Relaxed structures from a DFT study of these cases:
- a 2-atom Ni cluster on TiN(111), with a full layer of F in the places of the next N
- a single Ni adatom on TiN(111), with a full layer of F in the places of the next N
- a 3-atom Ni cluster on TiN(111), with a full layer of F in the places of the next N
- a 4-atom Ni cluster on TiN(111), with a full layer of F in the places of the next N
- a 5-atom Ni cluster on TiN(111), with a full layer of F in the places of the next N
- a 6-atom Ni cluster on TiN(111), with a full layer of F in the places of the next N

They can include metastable forms and reference structures, such as a clean host or a free molecule. Learned potentials proposed many of the starting structures, and made any amorphous part.

A slab (F12N36Ni4O12Ti48, net moment 3 μB), relaxed in RPBE with the first 48 atoms held:
112
Lattice="10.3475 0 0 -5.1737 8.9612 0 0 0 27.9" pbc="T T F"
O 1.725 0 2
O 6.898 0 2
O -0.862 1.494 2
O 4.311 1.494 2
O 1.725 2.987 2
O 6.898 2.987 2
O -0.862 4.481 2
O 4.311 4.481 2
O -3.449 5.974 2
O 1.725 5.974 2
O -0.862 7.468 2
O 4.311 7.468 2
Ti 3.449 0 2.95
Ti 8.623 0 2.95
Ti 0.862 1.494 2.95
Ti 6.036 1.494 2.95
Ti -1.725 2.987 2.95
Ti 3.449 2.987 2.95
Ti 0.862 4.481 2.95
Ti 6.036 4.481 2.95
Ti -1.725 5.974 2.95
Ti 3.449 5.974 2.95
Ti -4.312 7.468 2.95
Ti 0.862 7.468 2.95
N 0 0 4.17
N 5.174 0 4.17
N 2.587 1.494 4.17
N 7.761 1.494 4.17
N 0 2.987 4.17
N 5.174 2.987 4.17
N -2.587 4.481 4.17
N 2.587 4.481 4.17
N 0 5.974 4.17
N 5.174 5.974 4.17
N -2.587 7.468 4.17
N 2.587 7.468 4.17
Ti 1.725 0 5.389
Ti 6.898 0 5.389
Ti -0.862 1.494 5.389
Ti 4.311 1.494 5.389
Ti 1.725 2.987 5.389
Ti 6.898 2.987 5.389
Ti -0.862 4.481 5.389
Ti 4.311 4.481 5.389
Ti -3.449 5.974 5.389
Ti 1.725 5.974 5.389
Ti -0.862 7.468 5.389
Ti 4.311 7.468 5.389
N 3.453 0 6.658
N 8.623 0 6.67
N 0.861 1.497 6.658
N 6.034 1.49 6.658
N -1.721 2.987 6.658
N 3.449 2.987 6.67
N 0.861 4.477 6.658
N 6.034 4.484 6.658
N -1.725 5.974 6.67
N 3.453 5.974 6.658
N 0.86 7.471 6.658
N 6.034 7.465 6.658
Ti 0.013 0.001 7.919
Ti 5.174 0.002 7.926
Ti 2.581 1.482 7.919
Ti 7.755 1.504 7.919
Ti -0.002 2.987 7.926
Ti 5.186 2.987 7.919
Ti 2.581 4.493 7.919
Ti 7.755 4.47 7.92
Ti 0.013 5.973 7.918
Ti 5.175 5.973 7.926
Ti -2.594 7.479 7.918
Ti 2.579 7.457 7.919
N 1.725 0 9.088
N 6.898 2.987 9.085
N 1.724 5.974 9.088
N 6.883 0.007 9.192
N -0.861 1.51 9.192
N 4.325 1.484 9.192
N 1.71 2.987 9.183
N -0.861 4.464 9.192
N 4.325 4.49 9.192
N 6.883 5.967 9.192
N -0.855 7.481 9.183
N 4.319 7.455 9.183
Ti 3.375 0.002 10.278
Ti 0.898 1.429 10.278
Ti 6.071 1.555 10.284
Ti 3.436 2.987 10.267
Ti 8.552 2.987 10.284
Ti 6.071 4.42 10.284
Ti 0.898 4.546 10.278
Ti -1.718 5.986 10.267
Ti 3.375 5.972 10.278
Ti 0.901 7.405 10.278
Ti -4.273 7.531 10.278
Ti 3.456 8.95 10.267
F 5.178 0.008 11.52
F -0.009 2.987 11.52
F 5.178 5.966 11.52
F 2.595 1.514 11.627
F 2.595 4.461 11.627
F -0.022 5.977 11.627
F -2.574 7.451 11.627
F 2.6 7.485 11.627
F 5.152 8.958 11.627
F 7.806 1.416 11.747
F 5.083 2.987 11.746
F -2.542 4.559 11.746
Ni 7.563 1.836 13.854
Ni 5.568 2.988 13.853
Ni 7.563 4.14 13.853
Ni 6.898 2.989 15.723

A slab (F12N36Ni5O12Ti48, net moment 5.7 μB), relaxed in r2SCAN+rVV10 with the first 48 atoms held:
113
Lattice="10.3475 0 0 -5.1737 8.9612 0 0 0 27.9" pbc="T T F"
O 1.725 0 2
O 6.898 0 2
O -0.862 1.494 2
O 4.311 1.494 2
O 1.725 2.987 2
O 6.898 2.987 2
O -0.862 4.481 2
O 4.311 4.481 2
O -3.449 5.974 2
O 1.725 5.974 2
O -0.862 7.468 2
O 4.311 7.468 2
Ti 3.449 0 2.95
Ti 8.623 0 2.95
Ti 0.862 1.494 2.95
Ti 6.036 1.494 2.95
Ti -1.725 2.987 2.95
Ti 3.449 2.987 2.95
Ti 0.862 4.481 2.95
Ti 6.036 4.481 2.95
Ti -1.725 5.974 2.95
Ti 3.449 5.974 2.95
Ti -4.312 7.468 2.95
Ti 0.862 7.468 2.95
N 0 0 4.17
N 5.174 0 4.17
N 2.587 1.494 4.17
N 7.761 1.494 4.17
N 0 2.987 4.17
N 5.174 2.987 4.17
N -2.587 4.481 4.17
N 2.587 4.481 4.17
N 0 5.974 4.17
N 5.174 5.974 4.17
N -2.587 7.468 4.17
N 2.587 7.468 4.17
Ti 1.725 0 5.389
Ti 6.898 0 5.389
Ti -0.862 1.494 5.389
Ti 4.311 1.494 5.389
Ti 1.725 2.987 5.389
Ti 6.898 2.987 5.389
Ti -0.862 4.481 5.389
Ti 4.311 4.481 5.389
Ti -3.449 5.974 5.389
Ti 1.725 5.974 5.389
Ti -0.862 7.468 5.389
Ti 4.311 7.468 5.389
N 8.622 0.002 6.624
N 0.863 1.493 6.633
N 6.039 1.494 6.624
N 3.448 2.989 6.624
N 8.622 2.985 6.622
N 0.864 4.48 6.623
N 6.035 4.481 6.632
N -1.726 5.977 6.624
N 3.448 5.973 6.623
N -4.308 7.467 6.625
N 0.862 7.468 6.633
N -1.725 8.959 6.624
Ti 5.168 0.01 7.87
Ti 2.598 1.49 7.88
Ti 7.762 1.494 7.875
Ti -0.008 2.994 7.874
Ti 5.168 2.978 7.874
Ti -2.576 4.478 7.868
Ti 2.586 4.482 7.864
Ti -0.006 5.967 7.877
Ti 5.166 5.984 7.877
Ti -2.585 7.472 7.877
Ti 2.598 7.468 7.875
Ti 5.17 8.95 7.869
N 4.311 1.494 9.048
N -0.86 4.478 9.039
N 4.31 7.467 9.046
N 6.903 0.008 9.098
N 9.474 1.494 9.098
N 1.731 2.994 9.093
N 6.904 2.978 9.091
N 4.302 4.485 9.092
N -3.447 5.985 9.097
N 1.728 5.964 9.091
N -0.872 7.467 9.102
N -3.442 8.953 9.101
Ti 3.467 0.037 10.179
Ti 0.863 1.501 10.163
Ti 5.997 1.508 10.168
Ti -1.704 3.032 10.177
Ti 3.478 2.959 10.173
Ti 0.819 4.479 10.175
Ti 6.038 4.475 10.17
Ti -1.702 5.924 10.175
Ti 3.465 6.009 10.174
Ti 0.868 7.455 10.165
Ti 5.992 7.465 10.177
Ti 3.464 8.925 10.169
F -2.587 7.45 11.343
F 2.567 1.518 11.429
F 7.76 1.491 11.382
F 0.007 2.97 11.445
F 2.586 4.482 11.376
F 7.743 4.479 11.448
F 0.014 5.98 11.445
F 5.173 5.95 11.438
F -0.017 0.035 11.535
F 5.222 0 11.526
F 5.184 2.995 11.452
F 2.572 7.475 11.452
Ni -4.675 8.631 13.518
Ni -0.516 8.629 13.509
Ni -2.593 8.805 14.346
Ni -3.757 6.835 14.423
Ni -1.409 6.853 14.485

A slab (F12N36Ni5O12Ti48, net moment 4.7 μB), relaxed in r2SCAN+rVV10 with the first 48 atoms held:
113
Lattice="10.3475 0 0 -5.1737 8.9612 0 0 0 27.9" pbc="T T F"
O 1.725 0 2
O 6.898 0 2
O -0.862 1.494 2
O 4.311 1.494 2
O 1.725 2.987 2
O 6.898 2.987 2
O -0.862 4.481 2
O 4.311 4.481 2
O -3.449 5.974 2
O 1.725 5.974 2
O -0.862 7.468 2
O 4.311 7.468 2
Ti 3.449 0 2.95
Ti 8.623 0 2.95
Ti 0.862 1.494 2.95
Ti 6.036 1.494 2.95
Ti -1.725 2.987 2.95
Ti 3.449 2.987 2.95
Ti 0.862 4.481 2.95
Ti 6.036 4.481 2.95
Ti -1.725 5.974 2.95
Ti 3.449 5.974 2.95
Ti -4.312 7.468 2.95
Ti 0.862 7.468 2.95
N 0 0 4.17
N 5.174 0 4.17
N 2.587 1.494 4.17
N 7.761 1.494 4.17
N 0 2.987 4.17
N 5.174 2.987 4.17
N -2.587 4.481 4.17
N 2.587 4.481 4.17
N 0 5.974 4.17
N 5.174 5.974 4.17
N -2.587 7.468 4.17
N 2.587 7.468 4.17
Ti 1.725 0 5.389
Ti 6.898 0 5.389
Ti -0.862 1.494 5.389
Ti 4.311 1.494 5.389
Ti 1.725 2.987 5.389
Ti 6.898 2.987 5.389
Ti -0.862 4.481 5.389
Ti 4.311 4.481 5.389
Ti -3.449 5.974 5.389
Ti 1.725 5.974 5.389
Ti -0.862 7.468 5.389
Ti 4.311 7.468 5.389
N 3.453 -0.001 6.624
N 0.862 1.498 6.624
N 6.035 1.49 6.624
N -1.721 2.988 6.624
N 3.449 2.989 6.635
N 0.861 4.479 6.625
N 6.033 4.484 6.624
N -1.723 5.974 6.635
N 3.452 5.974 6.625
N 0.861 7.47 6.625
N 6.034 7.465 6.623
N 3.449 8.96 6.635
Ti 0.013 -0.001 7.87
Ti 5.176 0 7.87
Ti 2.58 1.483 7.87
Ti 7.753 1.504 7.87
Ti 0.002 2.991 7.87
Ti 5.187 2.987 7.871
Ti 2.578 4.493 7.876
Ti 7.754 4.47 7.87
Ti 0.015 5.973 7.876
Ti 5.173 5.976 7.869
Ti -2.593 7.478 7.871
Ti 2.58 7.455 7.875
N 1.725 0 9.025
N 6.898 2.987 9.025
N 1.724 5.974 9.025
N -0.851 1.514 9.096
N 4.324 1.474 9.093
N 1.712 2.994 9.108
N -0.85 4.474 9.109
N 4.312 4.495 9.112
N 6.874 5.975 9.092
N -0.849 7.475 9.114
N 4.313 7.455 9.107
N 1.713 8.955 9.109
Ti 3.386 0.002 10.179
Ti 8.636 0.023 10.157
Ti 0.902 1.443 10.178
Ti 6.071 1.545 10.177
Ti 3.461 2.96 10.16
Ti 8.559 2.994 10.178
Ti 6.068 4.427 10.178
Ti 0.893 4.53 10.185
Ti -1.758 5.971 10.157
Ti 3.39 5.977 10.184
Ti 0.896 7.42 10.187
Ti -4.284 7.522 10.176
F 5.176 0.003 11.364
F 0.001 2.991 11.371
F 5.167 5.978 11.372
F 10.326 0.006 11.459
F 2.602 1.511 11.464
F 7.778 1.477 11.457
F 5.155 2.983 11.457
F 2.65 4.382 11.527
F -2.579 4.503 11.465
F -0.127 5.957 11.539
F -2.582 7.446 11.455
F 2.67 7.574 11.553
Ni 0.368 6.069 13.492
Ni 2.332 7.19 13.501
Ni 2.319 4.854 13.561
Ni 0.52 7.952 14.753
Ni 1.728 6.092 15.37

A slab (F12N36Ni5O12Ti48, net moment 4.7 μB), relaxed in r2SCAN+rVV10 with the first 48 atoms held:
113
Lattice="10.3475 0 0 -5.1737 8.9612 0 0 0 27.9" pbc="T T F"
O 1.725 0 2
O 6.898 0 2
O -0.862 1.494 2
O 4.311 1.494 2
O 1.725 2.987 2
O 6.898 2.987 2
O -0.862 4.481 2
O 4.311 4.481 2
O -3.449 5.974 2
O 1.725 5.974 2
O -0.862 7.468 2
O 4.311 7.468 2
Ti 3.449 0 2.95
Ti 8.623 0 2.95
Ti 0.862 1.494 2.95
Ti 6.036 1.494 2.95
Ti -1.725 2.987 2.95
Ti 3.449 2.987 2.95
Ti 0.862 4.481 2.95
Ti 6.036 4.481 2.95
Ti -1.725 5.974 2.95
Ti 3.449 5.974 2.95
Ti -4.312 7.468 2.95
Ti 0.862 7.468 2.95
N 0 0 4.17
N 5.174 0 4.17
N 2.587 1.494 4.17
N 7.761 1.494 4.17
N 0 2.987 4.17
N 5.174 2.987 4.17
N -2.587 4.481 4.17
N 2.587 4.481 4.17
N 0 5.974 4.17
N 5.174 5.974 4.17
N -2.587 7.468 4.17
N 2.587 7.468 4.17
Ti 1.725 0 5.389
Ti 6.898 0 5.389
Ti -0.862 1.494 5.389
Ti 4.311 1.494 5.389
Ti 1.725 2.987 5.389
Ti 6.898 2.987 5.389
Ti -0.862 4.481 5.389
Ti 4.311 4.481 5.389
Ti -3.449 5.974 5.389
Ti 1.725 5.974 5.389
Ti -0.862 7.468 5.389
Ti 4.311 7.468 5.389
N 8.629 0 6.626
N 0.859 1.488 6.625
N 6.035 1.497 6.621
N -1.725 2.988 6.635
N 3.451 2.986 6.624
N 0.861 4.483 6.621
N 6.033 4.479 6.624
N -1.722 5.976 6.625
N 3.452 5.974 6.636
N -4.313 7.471 6.628
N 0.862 7.465 6.623
N -1.726 8.959 6.635
Ti 5.186 0 7.867
Ti 2.578 1.499 7.874
Ti 7.755 1.484 7.872
Ti 0.012 2.987 7.868
Ti 5.172 2.987 7.866
Ti -2.594 4.492 7.872
Ti 2.581 4.47 7.87
Ti 0.001 5.975 7.867
Ti 5.187 5.977 7.878
Ti -2.596 7.457 7.877
Ti 2.586 7.478 7.872
Ti -5.171 8.956 7.877
N 6.89 0 9.014
N 1.728 2.994 9.013
N -3.449 5.972 9.029
N -0.854 1.479 9.108
N 4.323 1.51 9.094
N 6.885 2.987 9.1
N -0.856 4.493 9.097
N 4.318 4.469 9.108
N 1.705 5.972 9.096
N -0.855 7.456 9.106
N 4.327 7.479 9.126
N -3.466 8.954 9.129
Ti 3.469 0.02 10.158
Ti 8.534 0.002 10.172
Ti 6.071 1.439 10.178
Ti 0.903 1.573 10.173
Ti -1.723 2.989 10.169
Ti 3.385 2.984 10.178
Ti 0.891 4.421 10.179
Ti 6.077 4.518 10.178
Ti -1.778 5.958 10.175
Ti 3.423 5.971 10.159
Ti -4.275 7.406 10.192
Ti 0.897 7.522 10.178
F -0.039 0.068 11.424
F 5.173 2.984 11.363
F 0.001 5.973 11.364
F 5.152 0.002 11.462
F 2.6 1.466 11.467
F 7.774 1.509 11.46
F -0.02 2.984 11.464
F -2.566 4.451 11.463
F 2.595 4.501 11.46
F 5.08 5.877 11.542
F 2.598 7.444 11.467
F -2.45 7.501 11.545
Ni 5.419 6.293 13.488
Ni -2.977 7.436 13.489
Ni 5.341 8.591 13.492
Ni 7.108 5.521 14.792
Ni -4.251 7.516 15.341

A slab (F12N36Ni5O12Ti48, net moment 0.9 μB), relaxed in r2SCAN+rVV10 with the first 48 atoms held:
113
Lattice="10.3475 0 0 -5.1737 8.9612 0 0 0 27.9" pbc="T T F"
O 1.725 0 2
O 6.898 0 2
O -0.862 1.494 2
O 4.311 1.494 2
O 1.725 2.987 2
O 6.898 2.987 2
O -0.862 4.481 2
O 4.311 4.481 2
O -3.449 5.974 2
O 1.725 5.974 2
O -0.862 7.468 2
O 4.311 7.468 2
Ti 3.449 0 2.95
Ti 8.623 0 2.95
Ti 0.862 1.494 2.95
Ti 6.036 1.494 2.95
Ti -1.725 2.987 2.95
Ti 3.449 2.987 2.95
Ti 0.862 4.481 2.95
Ti 6.036 4.481 2.95
Ti -1.725 5.974 2.95
Ti 3.449 5.974 2.95
Ti -4.312 7.468 2.95
Ti 0.862 7.468 2.95
N 0 0 4.17
N 5.174 0 4.17
N 2.587 1.494 4.17
N 7.761 1.494 4.17
N 0 2.987 4.17
N 5.174 2.987 4.17
N -2.587 4.481 4.17
N 2.587 4.481 4.17
N 0 5.974 4.17
N 5.174 5.974 4.17
N -2.587 7.468 4.17
N 2.587 7.468 4.17
Ti 1.725 0 5.389
Ti 6.898 0 5.389
Ti -0.862 1.494 5.389
Ti 4.311 1.494 5.389
Ti 1.725 2.987 5.389
Ti 6.898 2.987 5.389
Ti -0.862 4.481 5.389
Ti 4.311 4.481 5.389
Ti -3.449 5.974 5.389
Ti 1.725 5.974 5.389
Ti -0.862 7.468 5.389
Ti 4.311 7.468 5.389
N 3.457 0.003 6.604
N 8.609 0.005 6.617
N 0.86 1.501 6.604
N 6.026 1.501 6.625
N 3.452 2.992 6.619
N 8.613 2.991 6.62
N 0.874 4.475 6.625
N 6.033 4.487 6.624
N -1.713 5.965 6.617
N 3.457 5.975 6.624
N -4.312 7.468 6.619
N 0.87 7.461 6.619
Ti -0.014 0.026 7.824
Ti 2.576 1.477 7.844
Ti -0.028 2.975 7.843
Ti -2.558 7.469 7.824
Ti 0.005 8.931 7.84
Ti 7.745 1.515 7.867
Ti 5.168 3.02 7.856
Ti 2.619 4.491 7.853
Ti 7.751 4.478 7.856
Ti 0.028 5.971 7.867
Ti 5.179 5.983 7.887
Ti 2.59 7.456 7.857
N 1.73 0.009 9.017
N 4.292 1.484 9.029
N 1.725 2.966 9.03
N -0.832 1.511 9.08
N 6.933 3.004 9.143
N -0.84 4.437 9.067
N 4.332 4.516 9.11
N 6.876 5.945 9.083
N 1.722 6.012 9.144
N 4.299 7.434 9.084
N -0.862 7.504 9.081
N 1.677 8.958 9.067
Ti 8.598 0.016 10.063
Ti -1.697 5.96 10.062
Ti -4.278 7.522 10.113
Ti 3.43 0.037 10.24
Ti 0.904 1.492 10.244
Ti 5.94 1.512 10.21
Ti 3.454 2.997 10.17
Ti 0.926 4.406 10.205
Ti -1.629 2.942 10.335
Ti 0.774 7.534 10.34
Ti 5.984 4.415 10.373
Ti 3.421 5.9 10.369
F 7.648 1.329 11.321
F -2.479 4.583 11.268
F -0.082 5.795 11.322
F 5.296 6.182 11.303
F 2.62 7.615 11.272
F -2.51 7.193 11.353
F 4.907 8.898 11.353
F 1.914 0.3 11.669
Ni 4.813 0.49 12.097
Ni 4.917 2.744 12.106
Ni 0.591 2.933 12.108
Ni 2.489 4.15 12.14
Ni 2.786 1.904 12.185
F -1.199 2.838 12.33
F 0.457 7.856 12.333
F 5.891 4.209 12.421
F 3.292 5.719 12.422

A slab (F12N36Ni5O12Ti48, net moment 4.4 μB), relaxed in RPBE with the first 48 atoms held:
113
Lattice="10.3475 0 0 -5.1737 8.9612 0 0 0 27.9" pbc="T T F"
O 1.725 0 2
O 6.898 0 2
O -0.862 1.494 2
O 4.311 1.494 2
O 1.725 2.987 2
O 6.898 2.987 2
O -0.862 4.481 2
O 4.311 4.481 2
O -3.449 5.974 2
O 1.725 5.974 2
O -0.862 7.468 2
O 4.311 7.468 2
Ti 3.449 0 2.95
Ti 8.623 0 2.95
Ti 0.862 1.494 2.95
Ti 6.036 1.494 2.95
Ti -1.725 2.987 2.95
Ti 3.449 2.987 2.95
Ti 0.862 4.481 2.95
Ti 6.036 4.481 2.95
Ti -1.725 5.974 2.95
Ti 3.449 5.974 2.95
Ti -4.312 7.468 2.95
Ti 0.862 7.468 2.95
N 0 0 4.17
N 5.174 0 4.17
N 2.587 1.494 4.17
N 7.761 1.494 4.17
N 0 2.987 4.17
N 5.174 2.987 4.17
N -2.587 4.481 4.17
N 2.587 4.481 4.17
N 0 5.974 4.17
N 5.174 5.974 4.17
N -2.587 7.468 4.17
N 2.587 7.468 4.17
Ti 1.725 0 5.389
Ti 6.898 0 5.389
Ti -0.862 1.494 5.389
Ti 4.311 1.494 5.389
Ti 1.725 2.987 5.389
Ti 6.898 2.987 5.389
Ti -0.862 4.481 5.389
Ti 4.311 4.481 5.389
Ti -3.449 5.974 5.389
Ti 1.725 5.974 5.389
Ti -0.862 7.468 5.389
Ti 4.311 7.468 5.389
N 8.622 0.002 6.658
N 0.863 1.494 6.668
N 6.039 1.494 6.658
N 3.447 2.99 6.658
N 8.621 2.983 6.658
N 0.864 4.481 6.659
N 6.036 4.48 6.668
N -1.726 5.976 6.658
N 3.448 5.973 6.659
N -4.307 7.467 6.658
N 0.863 7.467 6.668
N -1.727 8.959 6.658
Ti 5.167 0.011 7.915
Ti 2.599 1.496 7.925
Ti 7.761 1.49 7.929
Ti -0.006 2.997 7.923
Ti 5.166 2.979 7.924
Ti -2.574 4.481 7.917
Ti 2.587 4.481 7.921
Ti -0.009 5.966 7.925
Ti 5.168 5.984 7.923
Ti -2.584 7.465 7.93
Ti 2.598 7.472 7.926
Ti 5.168 8.951 7.918
N 4.311 1.494 9.105
N -0.863 4.48 9.105
N 4.312 7.468 9.106
N 6.905 0.008 9.181
N 9.474 1.494 9.177
N 1.73 2.997 9.178
N 6.898 2.971 9.183
N 4.3 4.481 9.177
N -3.444 5.984 9.178
N 1.727 5.97 9.183
N -0.873 7.466 9.181
N -3.435 8.953 9.184
Ti 3.483 0.046 10.279
Ti 0.857 1.495 10.271
Ti 5.978 1.487 10.276
Ti 3.476 2.941 10.275
Ti -1.695 3.038 10.276
Ti 0.805 4.475 10.275
Ti 6.036 4.485 10.27
Ti -1.7 5.921 10.276
Ti 3.484 6.02 10.276
Ti 0.861 7.468 10.269
Ti 5.977 7.468 10.277
Ti 3.484 8.914 10.276
F 7.754 1.49 11.522
F 2.587 4.481 11.52
F -2.581 7.469 11.521
F 0.008 0.013 11.608
F 2.574 1.49 11.602
F 0.006 2.974 11.61
F 5.184 2.995 11.607
F 7.744 4.479 11.607
F 0.01 5.993 11.608
F 5.182 5.96 11.611
F 2.564 7.469 11.605
F 0.013 8.94 11.77
Ni 0.101 8.934 13.896
Ni 4.413 1.32 15.608
Ni -1.048 8.071 15.747
Ni 1.128 8.911 15.918
Ni 2.346 0.492 16.088

A slab (F12N36Ni5O12Ti48, net moment 4.6 μB), relaxed in RPBE with the first 48 atoms held:
113
Lattice="10.3475 0 0 -5.1737 8.9612 0 0 0 27.9" pbc="T T F"
O 1.725 0 2
O 6.898 0 2
O -0.862 1.494 2
O 4.311 1.494 2
O 1.725 2.987 2
O 6.898 2.987 2
O -0.862 4.481 2
O 4.311 4.481 2
O -3.449 5.974 2
O 1.725 5.974 2
O -0.862 7.468 2
O 4.311 7.468 2
Ti 3.449 0 2.95
Ti 8.623 0 2.95
Ti 0.862 1.494 2.95
Ti 6.036 1.494 2.95
Ti -1.725 2.987 2.95
Ti 3.449 2.987 2.95
Ti 0.862 4.481 2.95
Ti 6.036 4.481 2.95
Ti -1.725 5.974 2.95
Ti 3.449 5.974 2.95
Ti -4.312 7.468 2.95
Ti 0.862 7.468 2.95
N 0 0 4.17
N 5.174 0 4.17
N 2.587 1.494 4.17
N 7.761 1.494 4.17
N 0 2.987 4.17
N 5.174 2.987 4.17
N -2.587 4.481 4.17
N 2.587 4.481 4.17
N 0 5.974 4.17
N 5.174 5.974 4.17
N -2.587 7.468 4.17
N 2.587 7.468 4.17
Ti 1.725 0 5.389
Ti 6.898 0 5.389
Ti -0.862 1.494 5.389
Ti 4.311 1.494 5.389
Ti 1.725 2.987 5.389
Ti 6.898 2.987 5.389
Ti -0.862 4.481 5.389
Ti 4.311 4.481 5.389
Ti -3.449 5.974 5.389
Ti 1.725 5.974 5.389
Ti -0.862 7.468 5.389
Ti 4.311 7.468 5.389
N 3.453 0 6.658
N 8.623 0 6.67
N 0.86 1.497 6.659
N 6.034 1.49 6.658
N -1.721 2.987 6.658
N 3.449 2.988 6.669
N 0.861 4.478 6.659
N 6.035 4.484 6.659
N -1.724 5.974 6.67
N 3.452 5.974 6.659
N 0.861 7.471 6.659
N 6.035 7.465 6.658
Ti 2.58 1.482 7.918
Ti 7.753 1.504 7.92
Ti 0.001 2.99 7.926
Ti 5.188 2.987 7.918
Ti 2.58 4.492 7.922
Ti 7.755 4.469 7.92
Ti 0.014 5.973 7.921
Ti 5.171 5.976 7.926
Ti -2.593 7.479 7.92
Ti 2.581 7.456 7.921
Ti -5.161 8.96 7.921
Ti 0.001 8.96 7.928
N 1.724 0 9.094
N 6.898 2.987 9.094
N 1.725 5.974 9.097
N -0.857 1.503 9.183
N 4.319 1.482 9.178
N 1.709 2.993 9.188
N -0.853 4.47 9.186
N 4.314 4.497 9.188
N 6.887 5.975 9.182
N -0.85 7.478 9.19
N 4.316 7.455 9.186
N 1.71 8.956 9.189
Ti 3.38 0.002 10.277
Ti 8.626 0.003 10.269
Ti 0.898 1.435 10.277
Ti 6.069 1.554 10.277
Ti 3.454 2.978 10.264
Ti 8.553 2.989 10.277
Ti 6.07 4.42 10.277
Ti 0.89 4.54 10.284
Ti -1.729 5.972 10.269
Ti 3.384 5.979 10.284
Ti 0.896 7.411 10.288
Ti -4.278 7.529 10.277
F 5.174 0 11.51
F -0.001 2.99 11.516
F 5.172 5.976 11.516
F 10.327 0.001 11.619
F 2.598 1.511 11.617
F 7.773 1.476 11.614
F 5.154 2.986 11.616
F -2.577 4.499 11.62
F -2.578 7.449 11.614
F 2.617 4.431 11.665
F -0.065 5.969 11.722
F 2.623 7.521 11.723
Ni 0.357 6.052 13.952
Ni 2.34 7.196 13.954
Ni 2.383 4.836 14.068
Ni 0.545 8.028 15.226
Ni 1.652 6.081 15.865

A slab (F12N36Ni6O12Ti48, net moment 8.4 μB), relaxed in r2SCAN+rVV10 with the first 48 atoms held:
114
Lattice="10.3475 0 0 -5.1737 8.9612 0 0 0 27.9" pbc="T T F"
O 1.725 0 2
O 6.898 0 2
O -0.862 1.494 2
O 4.311 1.494 2
O 1.725 2.987 2
O 6.898 2.987 2
O -0.862 4.481 2
O 4.311 4.481 2
O -3.449 5.974 2
O 1.725 5.974 2
O -0.862 7.468 2
O 4.311 7.468 2
Ti 3.449 0 2.95
Ti 8.623 0 2.95
Ti 0.862 1.494 2.95
Ti 6.036 1.494 2.95
Ti -1.725 2.987 2.95
Ti 3.449 2.987 2.95
Ti 0.862 4.481 2.95
Ti 6.036 4.481 2.95
Ti -1.725 5.974 2.95
Ti 3.449 5.974 2.95
Ti -4.312 7.468 2.95
Ti 0.862 7.468 2.95
N 0 0 4.17
N 5.174 0 4.17
N 2.587 1.494 4.17
N 7.761 1.494 4.17
N 0 2.987 4.17
N 5.174 2.987 4.17
N -2.587 4.481 4.17
N 2.587 4.481 4.17
N 0 5.974 4.17
N 5.174 5.974 4.17
N -2.587 7.468 4.17
N 2.587 7.468 4.17
Ti 1.725 0 5.389
Ti 6.898 0 5.389
Ti -0.862 1.494 5.389
Ti 4.311 1.494 5.389
Ti 1.725 2.987 5.389
Ti 6.898 2.987 5.389
Ti -0.862 4.481 5.389
Ti 4.311 4.481 5.389
Ti -3.449 5.974 5.389
Ti 1.725 5.974 5.389
Ti -0.862 7.468 5.389
Ti 4.311 7.468 5.389
N 3.449 0 6.62
N 8.622 0.004 6.625
N 0.864 1.496 6.634
N 6.041 1.495 6.624
N -1.725 2.987 6.62
N 3.448 2.992 6.624
N 0.867 4.482 6.624
N 6.038 4.485 6.634
N -1.726 5.979 6.624
N 3.449 5.974 6.621
N -4.307 7.469 6.625
N 0.865 7.471 6.634
Ti 5.166 0.012 7.87
Ti 2.602 1.49 7.87
Ti 7.765 1.5 7.869
Ti -0.01 2.998 7.87
Ti 5.167 2.979 7.869
Ti -2.573 4.48 7.87
Ti 2.592 4.488 7.871
Ti -0.005 5.965 7.867
Ti 5.163 5.988 7.872
Ti -2.583 7.475 7.87
Ti 2.604 7.466 7.873
Ti 5.167 8.95 7.871
N 4.311 1.492 9.028
N -0.864 4.48 9.028
N 4.311 7.467 9.034
N 6.907 0.009 9.114
N 9.474 1.496 9.1
N 1.734 3.004 9.105
N 6.912 2.973 9.093
N 4.301 4.487 9.1
N -3.445 5.986 9.113
N 1.736 5.969 9.102
N -0.882 7.472 9.092
N -3.442 8.953 9.101
Ti 3.477 0.051 10.177
Ti 0.866 1.502 10.161
Ti 5.974 1.507 10.178
Ti 3.495 2.941 10.178
Ti -1.693 3.036 10.177
Ti 0.799 4.497 10.179
Ti 6.039 4.454 10.161
Ti -1.68 5.928 10.179
Ti 3.475 6.014 10.172
Ti 0.834 7.458 10.161
Ti 5.985 7.482 10.174
Ti 3.488 8.927 10.174
F 2.566 1.504 11.45
F 7.765 1.492 11.369
F 2.591 4.487 11.368
F 7.74 4.487 11.449
F -2.59 7.471 11.369
F 0.04 0.069 11.538
F 0.02 2.975 11.451
F 5.189 3.011 11.477
F 5.218 5.918 11.514
F 0.013 5.999 11.478
F 2.517 7.478 11.51
F 0.016 8.947 11.452
Ni 4.977 6.299 13.617
Ni 2.963 7.462 13.614
Ni 4.977 8.625 13.63
Ni 3.63 6.299 15.513
Ni 5.628 7.452 15.53
Ni 3.629 8.606 15.525
